PET-OMat-S (machine-learned potential) predicts that an iron substitutional on palladium in Pd$_{2}$Ti (I4/mmm, no. 139) (1 of 18 replaced) has a substitutional energy of 1.36 eV.

PET-OMat-S (machine-learned potential) predicts that In substituting for Ru in RuIrCo (I4mm) (1 in 9) has a substitutional energy of 0.54 eV.